crystal & space group & system & functional & result \\
\hline
VNbO4 & I-4m2 & biaxially strained by +1% in the (100) plane, cell otherwise fixed & MACE-MPA-0 (machine-learned potential) & energy relative to the unstrained cell 2.480 meV/atom; mean in-plane stress, positive in tension 3.013 GPa \\
InGa2Al2N5 & R3m & - & r2SCAN & calculated band gap 1.36 eV \\